Task: estimate the rev-vdW-DF2 result for adsorbed MoO2Cl2 on Si-terminated Mo3Si(110).
Answer: shortest bond from adsorbate Mo to surface Si 2.37 Å, shortest bond from adsorbate Mo to surface Mo 2.69 Å, shortest bond from adsorbate Cl to surface Mo 2.76 Å, shortest bond from adsorbate O to surface Si 1.70 Å, shortest bond from adsorbate O to surface Mo 2.20 Å and Mo-Cl bond length within the adsorbate 2.54 Å

Task: estimate the r2SCAN+rVV10 result for Ru(EtCp)2 adsorbed on bare bixbyite In2O3(111) (coverage 0.56 per nm², intact) (remark: not checked against measurements).
Answer: adsorption energy (negative if bound) -1.39 eV

Task: estimate the ωB97M-V/SMD//B3LYP-D4 with no outer waters and a literature proton hydration energy result for the aqueous equilibrium [SnCl3(OH)3]²⁻ + Cl⁻ + H⁺ ⇌ [SnCl4(OH)2]²⁻ + H2O (remark: not checked against measurements, and ωB97M-V/SMD's mean absolute error on binding constants is 8.1 log units).
Answer: log10 of the equilibrium constant at 25 °C 9.1 and standard Gibbs energy of reaction at 25 °C -52.2 kJ/mol

Q: What does transition-state theory on HSE06-D3(BJ)//r2SCAN+rVV10 with a ωB97M-V cluster correction give for the reaction SiH3CH3(g) + H* → SiH2CH3* + H2(g) (exchange with a surface group; the two bonds swap partners) at a surface Ge atom next to Si on H/Si(001)-(2×1) surface (2.36 nm² cell) (remark: not checked against measurements)?
A: The log10 of the rate constant of crossing the barrier in s⁻¹ (from the adsorbed state, 800 °C) is 2.4.

Task: estimate the CCSD(T)//ωB97X-D3(BJ) result for the process Si(O)HBr(g) + e⁻ → Si(O)H(g) + Br⁺(g) + 2e⁻ (remark: not checked against measurements).
Answer: thermochemical threshold energy at 0 K 15.39 eV

Task: estimate the r2SCAN meta-GGA result for an O atom (bonded to 1 Ga and 3 Zn; 3.88 Å from the defect) at interstitial H (charge +1; as a hydroxyl; nearest metals Zn at 2.4 Å, In at 2.6 Å, Ga at 2.6 Å, In at 2.8 Å and In at 2.9 Å) in a-InGaZnO4 (cooling rate 270 K/ps) (remark: such values missed their lab check; a learned potential made the glass).
Answer: quadrupole coupling C_Q of ¹⁷O -3.17 MHz and field-gradient asymmetry η 0.72

Q: What does CCSD(T)//ωB97X-D3(BJ) give for the gas-phase dissociative ionization e⁻ + InMe(SMe) → In(SMe) + CH3⁺ + 2 e⁻ (remark: not checked against measurements)?
A: The thermochemical threshold energy at 0 K is 10.63 eV.

Q: What does a mean-field microkinetic model on rev-vdW-DF2 (worse than guessing on published processes) give for thermal ALD of rhodium films on Rh(111) from RhF6, with Si2H6 as the second reactant (doses: 10 Pa for 2 s then 100 Pa for 10 s, with 5 s purges) (remark: this model missed its lab check; some by-products' volatility is assumed; saturation is unsure, as dense layers rebuild the surface; the precursor may go on decomposing, so the real window may end far lower; the film may be impure; by-products leave only because the model's crowding weakens their binding; near this end, the outcome rests on a by-product's vapour pressure, which is very unsure)?
A: The lowest temperature of the ALD window (scanned from 50 to 400 °C) is 100 °C.